Simulation summary

r²SCAN run on MgIn₂F₄ [C2/c, monoclinic] finished: formation energy = -2.65 eV atom⁻¹
r2SCAN+rVV10 run on Rb₂Ag₂PuSe₄ [C2/m, monoclinic] finished: formation energy = -1.17 eV atom⁻¹
r²SCAN run on Ba₂Mo₃As₃ [P6̄m2, hexagonal] finished: formation energy = -0.80 eV atom⁻¹
r²SCAN run on V₂Au [C2/m, monoclinic] finished: formation energy = -0.06 eV atom⁻¹